crystal	space group	case	method	result	measured
β-SiC	-	+2.25% (110) biaxial strain, out-of-plane dimension fixed	HSE06@PBE	calculated min. direct gap 5.449 eV	unstrained SiC (cubic, F-43m): smallest direct gap = 6.0 eV (300 K)
Hf2TiO6	Immm	on the lattice of Hf2ZrO6	PBE0	calculated min. direct gap 3.832 eV	-
PbF2	Fm-3m	-3% (111) biaxial strain	GGA-PBEsol	static k value 24.5	unstrained PbF2 (cubic, Fm-3m): static permittivity = 29.3
In5GaTe2Se4	P3m1	+3.6% biaxial strain in the (0001) plane	PBE+D3(BJ)	ε_⊥ (normal to the (0001) plane) -3.002 %	-